First-principles data

tetragonal KNa2CuO2 in I4mm
functional: derived from HSE06, and from the study of self-trapping (r2SCAN+rVV10, with the carrier's self-interaction removed), with any spin-orbit correction
calculated band gap, with any spin-orbit shift, less the depth of the self-trapped hole's level: 2.12 eV

tetragonal MgGa2SiN4 in I-42m
functional: derived from HSE06, and from the study of self-trapping (r2SCAN, with the carrier's self-interaction removed), with any spin-orbit correction
calculated band gap, with any spin-orbit shift, less the depth of the self-trapped hole's level: 3.49 eV

cubic Mg3HgS4 in P-43m
functional: derived from HSE06, and from the study of self-trapping (r2SCAN+rVV10, with the carrier's self-interaction removed), with any spin-orbit correction
calculated band gap, with any spin-orbit shift, less the depth of the self-trapped hole's level: 1.91 eV

monoclinic bismuth magnesium titanate in Pc
functional: derived from HSE06, and from the study of self-trapping (r2SCAN+rVV10, with the carrier's self-interaction removed), with any spin-orbit correction
calculated band gap, with any spin-orbit shift, less the depth of the self-trapped hole's level: 2.40 eV

orthorhombic KGeON in Pca21
functional: derived from HSE06, and from the study of self-trapping (r2SCAN, with the carrier's self-interaction removed), with any spin-orbit correction
calculated band gap, with any spin-orbit shift, less the depth of the self-trapped hole's level: 3.22 eV

trigonal barium antimonate in P-31m
functional: derived from HSE06, and from the study of self-trapping (r2SCAN, with the carrier's self-interaction removed), with any spin-orbit correction
calculated band gap, with any spin-orbit shift, less the depth of the self-trapped hole's level: 2.28 eV

cubic AcGaO3 in Pm-3m
functional: derived from HSE06, and from the study of self-trapping (r2SCAN, with the carrier's self-interaction removed), with any spin-orbit correction
calculated band gap, with any spin-orbit shift, less the depth of the self-trapped hole's level: 3.66 eV

orthorhombic C2O3F2 in P212121
functional: derived from HSE06, and from the study of self-trapping (r2SCAN+rVV10, with the carrier's self-interaction removed), with any spin-orbit correction
calculated band gap, with any spin-orbit shift, less the depth of the self-trapped hole's level: 4.63 eV

tetragonal Zr3SiO8 in I-42m
functional: derived from HSE06, and from the study of self-trapping (r2SCAN, with the carrier's self-interaction removed), with any spin-orbit correction
calculated band gap, with any spin-orbit shift, less the depth of the self-trapped hole's level: 4.26 eV

rhombohedral Sr3Ga2O6 in R3c
functional: derived from HSE06, and from the study of self-trapping (r2SCAN, with the carrier's self-interaction removed), with any spin-orbit correction
calculated band gap, with any spin-orbit shift, less the depth of the self-trapped hole's level: 2.47 eV

rhombohedral antimony triazide in R-3
functional: derived from HSE06, and from the study of self-trapping (r2SCAN+rVV10, with the carrier's self-interaction removed), with any spin-orbit correction
calculated band gap, with any spin-orbit shift, less the depth of the self-trapped hole's level: 1.62 eV

delafossite LaCuO2 in R-3m
functional: derived from HSE06, and from the study of self-trapping (r2SCAN+rVV10, with the carrier's self-interaction removed), with any spin-orbit correction
calculated band gap, with any spin-orbit shift, less the depth of the self-trapped hole's level: 2.87 eV

orthorhombic lithium orthotitanate in Cmcm
functional: derived from HSE06, and from the study of self-trapping (r2SCAN, with the carrier's self-interaction removed), with any spin-orbit correction
calculated band gap, with any spin-orbit shift, less the depth of the self-trapped hole's level: 4.75 eV

orthorhombic RbPbAsO4 in Pnma
functional: derived from HSE06, and from the study of self-trapping (r2SCAN, with the carrier's self-interaction removed), with any spin-orbit correction
calculated band gap, with any spin-orbit shift, less the depth of the self-trapped hole's level: 2.19 eV

monoclinic Zn2Te3O8 in C2/c
functional: derived from HSE06, and from the study of self-trapping (r2SCAN, with the carrier's self-interaction removed), with any spin-orbit correction
calculated band gap, with any spin-orbit shift, less the depth of the self-trapped hole's level: 2.91 eV

C2F6 in C2/m
functional: derived from HSE06, and from the study of self-trapping (r2SCAN+rVV10, with the carrier's self-interaction removed), with any spin-orbit correction
calculated band gap, with any spin-orbit shift, less the depth of the self-trapped hole's level: 7.15 eV